{"formula": "amorphous InGaZnO₄ with a low mass density of 5.53 g cm⁻³", "case": "Zn atom (with a share of the trapped electrons; neighbours O at 1.94, 2.11 and 2.11 Å; nearest metal In at 2.57 Å; 3.01 Å from the defect) at interstitial H (charge -1; as a hydroxyl; nearest metals Ga at 2.4 Å, Zn at 2.5 Å, Ga at 2.7 Å, In at 2.9 Å and Zn at 3.0 Å)", "xc": "HSE06 ΔSCF on r2SCAN geometries", "remark": "not checked against measurements; a learned potential made the glass; metals trap two of the electrons, and in HSE06 such forms are almost never as stable as charge +1; includes a lasting rearrangement of the glass; without the cell's charged background, about 0.2 eV higher per unit of positive charge", "Zn 2p XPS binding energy shift vs. the mean over Zn atoms in the defect-free film [eV]": -0.28}